DFT results

Calculations on the (111) surface of L12 Ag3Mg (Pm-3m) (4.8 Å film) with DFT (PBE) yield a computed energy gap of 0.00 eV.